Computed values

According to rev-vdW-DF2, SiHCl$_3$ adsorbed on the Ni/Si-terminated (111) surface of NiSi precovered with 1.9 Me-amd per nm² (1.54 nm² cell, Me-amd: N,N'-dimethylacetamidinate) (remark: this method missed its lab check on clean surfaces) has an adsorbate binding energy (negative = attractive) of -0.61 eV.

At the RPBE//rev-vdW-DF2 level, (CH3)2NNH2 adsorbed on Ru(0001) with an F precoverage of 11.8 nm⁻² (1.02 nm² cell) (remark: the same calculation in rev-vdW-DF2 missed its lab check on clean surfaces) shows an adsorbate binding energy (negative = attractive) of -1.02 eV and a shift in adsorption energy vs. the clean surface (positive if weaker) of -0.53 eV.

At the RPBE//rev-vdW-DF2 level, TiI4 adsorbed on Al-terminated γ-TiAl(110) precovered with 17.5 Al per nm² (1.37 nm² cell) (remark: the same calculation in rev-vdW-DF2 missed its lab check on clean surfaces; an adsorbed state may be short-lived; it may split as it lands) shows an adsorbate binding energy (negative = attractive) of -0.59 eV.

According to rev-vdW-DF2, HCOOH coadsorbed with acac on Ir(111) (acac preadsorbed at 1.9 nm⁻²) (1.61 nm² cell, acac: acetylacetonate) (remark: this method missed its lab check on clean surfaces) has an adsorbate binding energy (negative = attractive) of -0.75 eV.

At the RPBE-D3//r²SCAN+rVV10 level, SiH$_2$I$_2$ on the clean rutile TiO$_2$(110) surface (coverage 0.87 per nm², intact) (remark: not checked against measurements; depends on the slab's thickness; at best metastable, as a reacted form is lower in r2SCAN+rVV10) shows an electronic adsorption energy ΔE$_{ads}$, exothermic negative of -0.80 eV.

At the ωB97M-V//r²SCAN+rVV10 level, F$_2$ adsorption on fluorinated bixbyite In$_2$O$_3$(111), bridging F coverage 3.4 nm⁻² (coverage 0.56 per nm², intact) (remark: not checked against measurements; at best metastable, as a reacted form is lower in r2SCAN+rVV10) shows an electronic adsorption energy ΔE$_{ads}$, exothermic negative of 0.38 eV.

According to rev-vdW-DF2//r²SCAN+rVV10, H$_2$O$_2$ on hydroxylated monoclinic HfO$_2$(001) with 7.6 bridging OH per nm² (coverage 0.95 per nm², intact) (remark: not checked against measurements) has an electronic adsorption energy ΔE$_{ads}$, exothermic negative of -1.11 eV.

According to rev-vdW-DF2//r²SCAN+rVV10, SiMe3Cl adsorbed on GaN(0001), with three F for every four top Ga atoms (coverage 0.95 per nm², intact) (remark: not checked against measurements; the slab has an unscreened polarization field; at best metastable, as a reacted form is lower in r2SCAN+rVV10; a bond of the surface opens) has an electronic adsorption energy ΔE$_{ads}$, exothermic negative of -1.06 eV.

At the rev-vdW-DF2 level, SiH$_2$Cl$_2$_ads on rhodium (100) (remark: this method missed its lab check; some starts fell apart, so it may be short-lived) shows an adsorbate binding energy (negative = attractive) of -0.65 eV and a formation energy referenced to gas-phase HCl, SiH$_4$ and H$_2$ of -2.24 eV.

At the rev-vdW-DF2 level, SiF$_3$I on Co/Si-terminated CoSi$_2$(110) (remark: this method missed its lab check) shows an adsorbate binding energy (negative = attractive) of -0.50 eV and a reaction energy of formation from gaseous HF, SiH$_4$, HI and H$_2$ of -4.93 eV.

According to r²SCAN+rVV10//rev-vdW-DF2, Cu(hfac)(cod) adsorbed on Al-terminated θ-CuAl2(001) precovered with 21.9 Cu per nm² (1.83 nm² cell, cod: 1,5-cyclooctadiene, hfac: hexafluoroacetylacetonate) (remark: the same calculation in rev-vdW-DF2 missed its lab check on clean surfaces; the surface itself rearranges; the layer rearranges into a lower form than its reference; an adsorbed state may be short-lived; it may split as it lands; the layer is metastable) has an adsorbate binding energy (negative = attractive) of -2.74 eV.

At the rev-vdW-DF2 level, Mo(acac)3 adsorbed on Mo(110) precovered with 6.8 O per nm² (1.75 nm² cell, acac: acetylacetonate) (remark: this method missed its lab check on clean surfaces) shows an adsorbate binding energy (negative = attractive) of -5.13 eV and a shift in adsorption energy vs. the clean surface (positive if weaker) of 1.70 eV.

At the r²SCAN+rVV10 level, MoO2Cl2 adsorbed on zinc-blende ZnS(110), with one H2S for each top Zn, a third of them split into SH and H (coverage 0.82 per nm², intact) (remark: not checked against measurements) shows an electronic adsorption energy ΔE$_{ads}$, exothermic negative of -0.83 eV.

According to r²SCAN+rVV10//rev-vdW-DF2, atomic I adsorbed on Co/Si-terminated CoSi(100) precovered with 6.0 I per nm² (1.17 nm² cell) (remark: the same calculation in rev-vdW-DF2 missed its lab check on clean surfaces; the slab's lower magnetic state isn't used) has an adsorbate binding energy (negative = attractive) of -1.35 eV and a shift in adsorption energy vs. the clean surface (positive if weaker) of 1.44 eV.

According to r²SCAN+rVV10, Ta(NtBu)(NEt2)3 adsorbed on Si0.5Ge0.5(100), with OH on each dimer's Si and H on its Ge, on alternate sides of the row (coverage 0.41 per nm², intact) (remark: not checked against measurements; one random arrangement of the alloy) has an electronic adsorption energy ΔE$_{ads}$, exothermic negative of -1.14 eV.

At the HSE06-D3//r²SCAN+rVV10 level, HCOOH adsorbed on fluorinated monoclinic ZrO2(-111), with 18.0 F per nm² (coverage 0.75 per nm², intact) (remark: not checked against measurements; the surface is metastable, as it has a lower form; a bond of the surface opens) shows an electronic adsorption energy ΔE$_{ads}$, exothermic negative of -1.23 eV.